{"compound": "titanium nitride TiN", "space_group": "#225", "system": "open ledge along [11-2] on the (111) surface terminated by the Ti layer, unreconstructed monolayer-height step, vicinal (153), L = 4.5 Å, edge termination ranked second in PBEsol energy at midway μ, lowest-coordinated atom 2-fold Ti, no excess or deficit of atoms, the Ti atom having 3 neighbours inside 2.53 Å", "method": "GGA-PBEsol", "outward displacement from the bulk site (normal to the vicinal surface) [Å]": -0.13, "mean change in its bond lengths from the bulk [%]": -4.7, "centre of its occupied d states (relative to the Fermi level) [eV]": -2.66}